First-principles data

CuIrBr6 [C2/m] by r²SCAN+D3(BJ) (remark: doubtful: it includes the strain energy of another functional's geometry) → E_form -0.50 eV per atom
CrMg2AuN [P4/mmm, No. 123] by PET-OMat-S (machine-learned potential) (remark: not the ground state) → volume 14.5 Å³ per atom